Computed values

[r2SCAN meta-GGA] trigonal BiSrCsO₃ [P3, #143]: magnetic moment = 0.00 μB per atom
[a learned potential, harmonic, on a structure that the potential relaxed and DFT didn't] Pd2AgCd [I4/mmm]: lowest optical phonon at Γ (negative if imaginary) by a learned potential = 86 cm⁻¹, highest phonon at Γ without the LO shift by a learned potential = 193 cm⁻¹, lowest phonon among the waves that double the cell (negative if imaginary) by a learned potential = 28 cm⁻¹, most imaginary phonon (negative, or 0 if there is none) by a learned potential = 0 cm⁻¹, top of the phonon spectrum by a learned potential = 205 cm⁻¹, mean phonon frequency by a learned potential = 132 cm⁻¹